{"compound": "the gas-phase reaction CH3CH(OH)CH2NCH2 → CH3CH(CH2)OH + CH2N", "method": "r²SCAN-D4//PBE0-D3(BJ)", "remark": "not checked against measurements", "ΔrH(298 K) [kJ/mol]": 285.4}
{"compound": "formation of Cp_ads and H_ads from CpH_ads on the Al/Ni-terminated NiAl(110) slab", "method": "rev-vdW-DF2", "remark": "not checked against measurements", "energy of reaction with all species adsorbed separately [eV]": -0.25}